Relaxed structures from a DFT study of interstitial F at the Ga core of the 30° Shockley partial in GaSb (F-43m)

They can include metastable forms and reference structures, such as a clean host or a free molecule. Learned potentials proposed many of the starting structures, and made any amorphous part.

The defect in the dipole's cell (FGa288Sb288, charge -1), relaxed in r2SCAN:
577
Lattice="23.1983 -21.2788 1.0439 21.9976 21.2788 -0.9209 0 0 17.3492" pbc="T T T"
Sb 13.518 10.179 -0.387
Ga 31.073 11.067 -0.313
Sb 18.608 6.636 -0.198
Sb 26.124 6.647 -0.178
Ga 21.12 7.51 -0.164
Ga 28.631 7.506 -0.21
Sb 21.087 10.166 -0.177
Sb 28.591 10.158 -0.228
Ga 23.594 11.049 -0.172
Ga 16.044 11.053 -0.249
Sb 16.07 13.718 -0.219
Ga 26.092 14.59 -0.164
Ga 18.676 3.982 -0.125
Sb 23.592 13.706 -0.134
Ga 18.593 14.596 -0.144
Sb 26.119 17.246 -0.085
Sb 18.658 17.254 -0.056
Ga 21.179 18.155 -0.028
Sb 14.021 -0.481 0.149
Sb 21.36 -0.445 0.078
Ga 16.466 0.449 0.058
Ga 23.868 0.41 0.116
Ga 29.056 -3.146 0.241
Ga 14.038 -3.144 0.304
Sb 31.692 -7.506 0.435
Sb 34.223 -3.88 0.433
Ga 11.61 -6.826 0.501
Ga 34.21 -6.563 0.534
Sb 11.629 -4.213 0.509
Sb 9.078 -7.58 0.64
Ga 6.608 -3.13 0.773
Ga 36.767 -3.035 0.929
Sb 6.65 -0.451 0.934
Ga 4.213 0.482 1.046
Sb 44.596 -0.457 1.18
Ga 42.12 0.446 1.244
Sb 4.566 3.123 1.305
Sb 36.93 -0.389 1.404
Ga 7.122 3.99 1.374
Sb 7.179 6.651 1.478
Ga 37.3 4.051 1.623
Sb 37.349 6.692 1.657
Ga 9.717 7.5 1.692
Sb 12.361 3.044 1.831
Sb 34.816 3.218 1.83
Ga 32.347 7.571 1.797
Sb 32.343 10.209 1.826
Ga 12.257 11.098 1.753
Ga 14.869 3.975 1.949
Sb 14.813 6.635 1.863
Sb 29.893 6.615 1.933
Sb 17.313 10.175 1.934
Sb 10.368 -0.673 2.004
Ga 29.925 3.922 2.026
Sb 22.375 6.623 2.014
Ga 17.333 7.516 1.956
Ga 24.876 7.505 2.004
Sb 24.842 10.16 1.993
Ga 27.342 11.038 1.95
Ga 19.829 11.053 1.989
Sb 19.841 13.711 2.028
Sb 27.331 13.69 1.984
Ga 22.35 14.598 2.046
Sb 32.512 -0.446 2.146
Ga 28.01 0.572 2.136
F 29.848 1.309 2.139
Sb 19.947 3.09 2.066
Sb 27.397 3.164 2.053
Ga 22.452 3.968 2.076
Sb 22.401 17.255 2.134
Ga 24.907 18.153 2.112
Sb 25.306 -0.383 2.214
Ga 20.105 0.439 2.242
Ga 22.763 -17.265 2.348
Sb 17.614 -0.448 2.288
Ga 12.738 0.437 2.262
Sb 20.261 -18.167 2.381
Sb 22.83 -14.61 2.429
Ga 25.341 -13.723 2.44
Ga 22.834 -6.626 2.439
Sb 22.788 -3.972 2.37
Ga 17.758 -3.101 2.395
Ga 25.277 -3.031 2.376
Ga 17.842 -13.709 2.494
Sb 17.852 -11.058 2.52
Sb 25.367 -11.067 2.472
Ga 20.349 -10.172 2.472
Ga 27.883 -10.184 2.519
Sb 20.333 -7.518 2.455
Sb 27.876 -7.528 2.493
Ga 15.315 -6.659 2.535
Sb 15.276 -4.005 2.482
Sb 30.353 -3.975 2.479
Ga 32.87 -3.048 2.535
Ga 30.391 -6.63 2.574
Ga 10.337 -3.263 2.615
Sb 32.942 -11.1 2.685
Ga 12.849 -10.217 2.661
Sb 12.836 -7.575 2.694
Sb 35.476 -7.502 2.741
Ga 34.796 0.699 2.661
Ga 7.825 -6.713 2.827
Sb 7.842 -4.07 2.887
Ga 38.009 -6.652 2.982
Ga 8.112 0.453 2.993
Sb 38.063 -3.991 3.07
Ga 40.611 -3.127 3.166
Sb 3.049 -0.457 3.219
Ga 0.576 0.457 3.285
Sb 40.889 -0.472 3.398
Ga 38.421 0.393 3.499
Sb 8.432 3.069 3.529
Sb 38.535 3.085 3.731
Ga 36.109 7.562 3.846
Ga 11 3.883 3.923
Sb 10.996 6.574 3.893
Ga 33.625 4.181 4
Sb 33.589 6.787 3.976
Ga 13.517 7.5 4.004
Sb 13.518 10.179 3.951
Ga 31.092 11.056 4.02
Sb 18.601 6.629 4.141
Ga 28.643 7.517 4.094
Sb 28.597 10.169 4.109
Ga 16.041 11.061 4.09
Sb 16.059 13.728 4.123
Sb 16.153 3.089 4.16
Sb 31.22 3.11 4.187
Ga 18.67 3.972 4.213
Ga 26.175 3.99 4.235
Sb 26.139 6.642 4.177
Ga 21.114 7.507 4.175
Sb 21.088 10.165 4.159
Ga 23.595 11.051 4.165
Sb 23.603 13.71 4.201
Ga 18.584 14.597 4.2
Ga 26.107 14.596 4.171
Sb 26.156 17.256 4.248
Ga 23.916 0.413 4.316
Ga 31.256 0.418 4.312
Sb 23.701 3.074 4.261
Sb 18.638 17.255 4.295
Ga 21.157 18.154 4.317
Sb 21.413 -0.445 4.391
Ga 16.297 0.444 4.426
Sb 23.997 -18.159 4.51
Ga 26.518 -17.259 4.525
Ga 21.515 -3.097 4.524
Sb 13.794 -0.476 4.543
Sb 28.81 -0.508 4.452
Ga 19.016 -17.272 4.569
Sb 19.08 -14.615 4.643
Sb 26.593 -14.603 4.613
Ga 21.578 -13.724 4.606
Sb 21.596 -11.067 4.638
Ga 24.101 -10.183 4.636
Sb 24.085 -7.529 4.617
Ga 19.078 -6.641 4.625
Ga 26.594 -6.649 4.644
Sb 19.023 -3.989 4.561
Sb 26.537 -4 4.556
Ga 14.011 -3.126 4.645
Ga 29.051 -3.13 4.633
Ga 29.118 -13.723 4.68
Sb 29.156 -11.06 4.702
Ga 16.604 -10.178 4.7
Sb 16.585 -7.53 4.689
Sb 14.12 -11.083 4.795
Ga 31.682 -10.178 4.825
Sb 31.697 -7.503 4.768
Ga 11.547 -6.651 4.848
Sb 34.247 -3.886 4.773
Ga 34.219 -6.567 4.872
Sb 11.524 -3.98 4.861
Sb 9.072 -7.574 4.978
Ga 6.668 -3.142 5.103
Ga 36.814 -3.081 5.246
Sb 6.916 -0.476 5.21
Ga 34.894 0.696 5.178
Ga 4.416 0.454 5.336
Sb 44.509 -0.457 5.552
Ga 42.031 0.449 5.632
Sb 4.594 3.112 5.631
Sb 37.184 -0.462 5.685
Ga 7.136 3.981 5.693
Sb 7.191 6.645 5.803
Ga 37.347 4.058 5.92
Sb 37.362 6.697 5.991
Ga 9.724 7.499 6.021
Sb 34.881 3.198 6.078
Ga 12.257 11.097 6.091
Sb 12.322 3.024 6.187
Sb 14.8 6.618 6.205
Ga 32.348 7.573 6.181
Sb 32.337 10.211 6.186
Ga 14.849 3.951 6.293
Ga 29.943 3.993 6.316
Sb 22.379 6.623 6.349
Sb 29.872 6.647 6.275
Ga 17.323 7.506 6.293
Ga 24.877 7.513 6.34
Sb 17.309 10.167 6.268
Sb 24.838 10.165 6.333
Ga 19.828 11.046 6.325
Ga 27.34 11.034 6.289
Sb 27.325 13.685 6.329
Sb 32.754 -0.387 6.418
Sb 19.944 3.091 6.404
Sb 27.46 3.081 6.39
Ga 22.444 3.967 6.413
Sb 19.845 13.705 6.36
Ga 22.355 14.596 6.378
Ga 24.917 18.159 6.435
Ga 20.134 0.441 6.529
Sb 22.411 17.254 6.46
Sb 17.65 -0.454 6.556
Sb 25.082 -0.456 6.57
Ga 27.564 0.419 6.563
Sb 20.244 -18.164 6.724
Ga 22.752 -17.263 6.69
Sb 22.77 -3.986 6.71
Ga 17.759 -3.107 6.717
Ga 25.275 -3.105 6.708
Sb 22.825 -14.607 6.768
Ga 17.852 -13.705 6.826
Ga 25.335 -13.715 6.78
Sb 25.368 -11.058 6.809
Ga 20.351 -10.174 6.813
Sb 20.327 -7.521 6.799
Sb 27.888 -7.517 6.828
Ga 22.828 -6.639 6.78
Sb 15.278 -4.011 6.801
Sb 30.39 -3.975 6.82
Ga 12.569 0.42 6.762
Sb 17.854 -11.055 6.86
Ga 27.886 -10.176 6.859
Ga 15.32 -6.665 6.86
Ga 30.412 -6.633 6.915
Ga 32.901 -3.011 6.861
Sb 32.944 -11.101 7.02
Ga 12.847 -10.224 6.962
Sb 12.838 -7.583 6.958
Sb 35.473 -7.504 7.084
Ga 10.307 -3.258 7.14
Ga 7.819 -6.724 7.171
Ga 38.002 -6.649 7.334
Sb 7.817 -4.084 7.261
Sb 38.045 -3.986 7.438
Ga 40.588 -3.115 7.518
Sb 3.106 -0.45 7.479
Ga 7.938 0.479 7.499
Ga 0.63 0.458 7.561
Sb 10.29 -0.666 7.752
Sb 40.767 -0.451 7.795
Ga 38.279 0.481 7.938
Sb 8.393 3.091 7.885
Sb 38.513 3.141 8.087
Sb 10.986 6.578 8.234
Ga 36.104 7.562 8.18
Ga 10.977 3.893 8.271
Ga 33.638 4.004 8.296
Sb 33.621 6.663 8.303
Ga 13.511 7.5 8.343
Sb 13.518 10.177 8.287
Sb 28.589 10.158 8.45
Ga 16.044 11.053 8.425
Ga 31.073 11.065 8.362
Sb 16.168 3.086 8.497
Sb 31.173 3.115 8.492
Ga 18.671 3.982 8.55
Sb 18.606 6.637 8.477
Sb 26.128 6.62 8.507
Ga 21.119 7.51 8.51
Ga 28.621 7.506 8.453
Sb 21.086 10.167 8.498
Ga 23.592 11.052 8.506
Sb 16.071 13.717 8.455
Sb 23.591 13.708 8.543
Ga 18.594 14.596 8.53
Ga 26.092 14.59 8.51
Ga 31.417 0.47 8.554
Sb 23.71 3.082 8.593
Ga 26.209 3.963 8.554
Sb 26.119 17.246 8.59
Sb 18.659 17.254 8.619
Ga 21.18 18.156 8.647
Sb 21.337 -0.451 8.747
Sb 28.918 -0.447 8.69
Ga 16.464 0.448 8.729
Ga 23.828 0.427 8.724
Sb 24.009 -18.159 8.837
Ga 26.529 -17.262 8.85
Sb 14.02 -0.483 8.822
Ga 19.017 -17.268 8.917
Sb 26.599 -14.606 8.94
Ga 21.578 -13.721 8.947
Sb 19.005 -3.988 8.9
Sb 26.556 -3.984 8.899
Ga 21.5 -3.102 8.865
Ga 29.069 -3.097 8.938
Sb 19.077 -14.61 8.984
Ga 29.126 -13.735 9.01
Sb 21.602 -11.064 8.976
Sb 29.158 -11.069 9.037
Ga 16.59 -10.186 9.038
Ga 24.108 -10.178 8.976
Sb 16.566 -7.533 9.031
Sb 24.097 -7.522 8.954
Ga 19.061 -6.642 8.965
Ga 26.609 -6.64 8.98
Ga 14.037 -3.145 8.979
Sb 14.093 -11.067 9.132
Sb 31.696 -7.513 9.112
Sb 34.231 -3.885 9.114
Ga 31.683 -10.188 9.163
Ga 11.609 -6.828 9.176
Ga 34.213 -6.568 9.214
Sb 11.628 -4.214 9.184
Sb 9.077 -7.582 9.316
Ga 6.608 -3.13 9.448
Ga 36.774 -3.039 9.605
Sb 6.649 -0.452 9.609
Ga 4.213 0.482 9.72
Sb 44.597 -0.456 9.854
Ga 42.122 0.447 9.918
Sb 4.565 3.123 9.979
Ga 7.121 3.989 10.049
Sb 36.934 -0.392 10.076
Sb 7.179 6.649 10.153
Ga 37.313 4.053 10.297
Sb 37.351 6.692 10.332
Ga 9.718 7.494 10.366
Ga 12.259 11.093 10.429
Sb 12.359 3.043 10.506
Sb 34.828 3.219 10.5
Sb 14.813 6.633 10.537
Ga 32.358 7.559 10.474
Sb 32.338 10.2 10.501
Ga 14.865 3.974 10.623
Sb 29.883 6.631 10.611
Ga 17.331 7.516 10.63
Sb 17.311 10.175 10.609
Ga 27.339 11.039 10.626
Sb 10.369 -0.674 10.679
Sb 19.944 3.091 10.74
Sb 27.461 3.086 10.736
Ga 29.948 3.973 10.685
Sb 22.374 6.623 10.689
Ga 24.878 7.5 10.677
Sb 24.841 10.157 10.667
Ga 19.828 11.053 10.664
Sb 19.84 13.712 10.703
Sb 27.33 13.691 10.66
Ga 22.349 14.602 10.721
Sb 32.519 -0.436 10.814
Ga 27.629 0.432 10.831
Ga 22.449 3.968 10.75
Sb 22.4 17.258 10.809
Ga 24.907 18.154 10.787
Sb 25.133 -0.453 10.884
Ga 12.738 0.436 10.936
Ga 20.093 0.441 10.915
Ga 22.765 -17.264 11.023
Sb 22.772 -3.985 11.044
Ga 25.276 -3.104 11.048
Sb 17.606 -0.45 10.962
Sb 20.264 -18.166 11.057
Sb 22.831 -14.609 11.103
Ga 25.342 -13.723 11.115
Sb 25.368 -11.066 11.147
Ga 20.349 -10.175 11.147
Sb 20.329 -7.522 11.13
Ga 22.832 -6.638 11.114
Ga 17.755 -3.104 11.069
Ga 17.844 -13.709 11.168
Sb 17.851 -11.059 11.195
Ga 27.884 -10.186 11.193
Sb 27.878 -7.527 11.167
Ga 15.312 -6.663 11.21
Ga 30.395 -6.641 11.249
Sb 15.273 -4.008 11.156
Sb 30.356 -3.983 11.151
Ga 32.865 -3.053 11.208
Ga 12.846 -10.224 11.335
Ga 10.337 -3.263 11.29
Ga 34.811 0.705 11.336
Sb 32.945 -11.107 11.359
Sb 12.833 -7.581 11.368
Sb 35.481 -7.507 11.416
Ga 7.825 -6.713 11.502
Sb 7.841 -4.07 11.562
Ga 38.012 -6.655 11.657
Sb 38.067 -3.994 11.746
Ga 8.112 0.453 11.668
Ga 40.614 -3.127 11.841
Sb 3.049 -0.456 11.894
Ga 0.576 0.457 11.96
Sb 40.89 -0.472 12.072
Ga 38.423 0.392 12.173
Sb 8.432 3.068 12.204
Sb 38.537 3.084 12.407
Ga 36.106 7.555 12.521
Ga 10.999 3.882 12.598
Sb 10.996 6.572 12.569
Sb 13.519 10.177 12.627
Ga 33.621 4.163 12.664
Sb 33.585 6.773 12.656
Ga 13.517 7.498 12.68
Ga 31.092 11.052 12.697
Sb 16.151 3.089 12.835
Sb 31.203 3.087 12.838
Sb 18.599 6.629 12.815
Sb 26.139 6.622 12.843
Ga 28.634 7.515 12.787
Sb 21.087 10.165 12.833
Sb 28.595 10.168 12.782
Ga 16.041 11.061 12.766
Ga 23.592 11.055 12.836
Sb 16.06 13.727 12.799
Ga 26.107 14.597 12.846
Sb 23.713 3.085 12.931
Ga 18.666 3.972 12.888
Ga 26.209 3.964 12.908
Ga 21.112 7.507 12.85
Sb 23.602 13.712 12.874
Ga 18.584 14.597 12.875
Sb 26.156 17.257 12.923
Sb 28.81 -0.459 13.044
Ga 23.874 0.432 13.046
Ga 31.286 0.402 13.002
Sb 18.639 17.255 12.971
Ga 21.157 18.155 12.993
Sb 21.388 -0.45 13.068
Ga 16.297 0.444 13.104
Sb 23.997 -18.159 13.185
Ga 19.018 -17.272 13.244
Ga 26.519 -17.26 13.2
Sb 19.019 -3.992 13.236
Sb 26.543 -3.995 13.242
Ga 21.511 -3.103 13.205
Sb 13.794 -0.477 13.219
Sb 19.081 -14.614 13.318
Sb 26.593 -14.604 13.288
Ga 21.58 -13.723 13.281
Sb 21.598 -11.066 13.313
Ga 24.104 -10.181 13.311
Sb 24.089 -7.526 13.293
Ga 19.075 -6.644 13.3
Ga 26.6 -6.648 13.321
Ga 14.011 -3.126 13.32
Ga 29.052 -3.104 13.282
Ga 29.118 -13.725 13.354
Sb 29.156 -11.062 13.377
Ga 16.601 -10.183 13.375
Sb 16.582 -7.533 13.364
Sb 31.703 -7.515 13.438
Sb 34.248 -3.885 13.445
Sb 14.116 -11.089 13.47
Ga 31.685 -10.187 13.497
Ga 11.546 -6.653 13.522
Ga 34.222 -6.569 13.544
Sb 11.523 -3.982 13.536
Sb 9.071 -7.577 13.653
Ga 6.668 -3.142 13.778
Ga 34.896 0.69 13.846
Ga 36.815 -3.082 13.919
Sb 6.916 -0.475 13.885
Ga 4.416 0.455 14.011
Sb 44.509 -0.456 14.227
Ga 42.03 0.449 14.307
Sb 4.594 3.112 14.306
Sb 37.186 -0.463 14.359
Ga 7.136 3.981 14.368
Sb 7.191 6.645 14.477
Ga 37.339 4.057 14.592
Sb 37.36 6.695 14.667
Ga 9.724 7.499 14.697
Sb 34.873 3.192 14.751
Ga 12.257 11.097 14.765
Sb 12.322 3.025 14.863
Sb 14.8 6.617 14.88
Ga 32.348 7.569 14.86
Sb 17.309 10.167 14.943
Sb 32.337 10.208 14.861
Ga 14.849 3.951 14.969
Ga 29.942 3.982 14.989
Sb 22.378 6.623 15.023
Sb 29.873 6.639 14.952
Ga 17.323 7.505 14.969
Ga 24.875 7.516 15.004
Sb 24.838 10.166 14.998
Ga 19.828 11.046 15
Ga 27.339 11.035 14.964
Sb 19.845 13.705 15.035
Sb 27.325 13.685 15.003
Sb 32.76 -0.366 15.105
Sb 19.945 3.09 15.074
Sb 27.455 3.085 15.086
Ga 22.445 3.966 15.088
Ga 22.355 14.596 15.053
Sb 22.411 17.254 15.135
Ga 24.917 18.159 15.11
Sb 17.651 -0.454 15.235
Ga 20.135 0.44 15.221
Ga 27.547 0.422 15.176
Sb 25.072 -0.456 15.257
Sb 20.244 -18.164 15.4
Ga 22.751 -17.263 15.366
Sb 22.824 -14.608 15.444
Sb 22.768 -3.987 15.39
Ga 17.759 -3.107 15.395
Ga 25.271 -3.106 15.393
Ga 12.57 0.42 15.438
Ga 17.85 -13.706 15.501
Ga 25.335 -13.715 15.455
Sb 17.852 -11.057 15.535
Sb 25.368 -11.059 15.484
Ga 20.349 -10.175 15.487
Ga 27.886 -10.176 15.533
Sb 20.325 -7.522 15.474
Sb 27.887 -7.517 15.505
Ga 15.32 -6.665 15.536
Ga 22.826 -6.64 15.456
Sb 15.278 -4.012 15.476
Sb 30.388 -3.981 15.47
Ga 32.893 -3.003 15.522
Ga 12.846 -10.226 15.637
Sb 12.838 -7.585 15.633
Ga 30.414 -6.638 15.574
Sb 32.944 -11.102 15.696
Sb 35.473 -7.504 15.757
Ga 7.819 -6.724 15.845
Ga 10.307 -3.258 15.815
Sb 7.818 -4.084 15.935
Ga 38.001 -6.649 16.009
Sb 38.043 -3.986 16.114
Ga 40.586 -3.115 16.193
Sb 3.106 -0.449 16.154
Ga 0.63 0.458 16.237
Ga 7.939 0.48 16.174
Sb 10.291 -0.666 16.427
Sb 40.765 -0.451 16.469
Ga 38.277 0.482 16.616
Sb 8.394 3.091 16.56
Sb 38.504 3.142 16.761
Ga 10.978 3.895 16.947
Sb 10.985 6.58 16.91
Ga 36.101 7.562 16.856
Ga 33.623 4.002 16.968
Sb 33.62 6.663 16.983
Ga 13.511 7.502 17.018
Sb 28.893 -0.528 17.249
Ga 31.357 0.459 17.247
Sb 16.172 3.087 17.171
Sb 31.166 3.112 17.161
Ga 26.17 4.001 17.225
Sb 23.698 3.069 17.264
Sb 24.009 -18.159 17.513
Ga 26.529 -17.262 17.525
Ga 21.503 -3.096 17.548
Ga 19.011 -17.269 17.591
Sb 26.599 -14.605 17.615
Ga 21.575 -13.724 17.622
Sb 24.091 -7.529 17.63
Ga 19.062 -6.64 17.641
Sb 19.008 -3.986 17.576
Sb 26.537 -3.995 17.588
Sb 19.074 -14.611 17.659
Ga 29.126 -13.734 17.684
Sb 21.599 -11.067 17.651
Sb 29.157 -11.068 17.712
Ga 16.591 -10.185 17.713
Ga 24.104 -10.182 17.651
Sb 16.567 -7.532 17.705
Ga 26.599 -6.646 17.657
Sb 14.094 -11.066 17.807
Ga 31.682 -10.181 17.836
